optB88-vdW run on Hf₃Ru₆In₂Ga (Immm) (remark: doubtful: it includes the strain energy of another functional's geometry) finished: formation energy from the elements = -0.45 eV/atom